* Cu2MnAl Heusler alloy (Fm-3m), (100) surface: r2SCAN meta-GGA E$_{ads}$(Cl) with this run's functional -1.69 eV, OH adsorption energy with the functional used in this calculation -1.31 eV, adsorption energy of Cl relative to that of OH with the functional used in the trial -0.39 eV